Ta self-diffusion along the Σ5 (210)[001] symmetric tilt grain boundary in bcc Ta; PBEsol (remark: the same calculation in r2SCAN missed its lab check); Ta monovacancy formation energy 0.92 eV; formation energy E_f of the Ta self-interstitial defect 1.01 eV